Computed values

hcp Ru(0001) / 7.1 Cl atoms per nm² / fcc Rh(111) junction, from bottom to top, strain no more than 0.3%, close-packed rows aligned
functional: DFT-r2SCAN
remark: an idealized interface
mean Bader charge of the interlayer's Cl atoms: -0.46 e
d_min(Cl-Ru): 2.41 Å
d_min(Cl-Rh): 2.37 Å

CsCl-type NiAl(110) / 6.9 Cl atoms nm⁻² / CsCl-type NiAl(110), bottom layer named first, in-plane close-packed directions parallel
functional: DFT-r2SCAN
remark: an idealized interface
mean Bader charge of the interlayer's Cl atoms: -0.76 e
d_min(Cl-Al): 2.30 Å
d_min(Cl-Ni): 2.36 Å

the CsCl-type RuAl(110) / 7.9 Cl atoms per nm² / CsCl-type RuAl(110) junction, listed from the bottom up, close-packed rows parallel
functional: DFT-r2SCAN
remark: an idealized interface
mean Bader charge of the interlayer's Cl atoms: -0.64 e
d_min(Cl-Al): 2.45 Å
d_min(Cl-Ru): 2.40 Å